Computed values

crystal	symmetry	case	functional	remark	result
CoAu5	P4/mmm	(101) surface, 11.1 Å film	HSE12s	doubtful: the cells may be in different spin or electronic states, so their differences needn't come from the stated change	magnetic moment per atom 0.4 μ_B/atom
In8As7Sb	I-42m	neutral Sb-on-As antisite (site 2 of 3), 32-atom cell	mBEEF	-	computed HOMO-LUMO energy gap ΔEHL 0.000 eV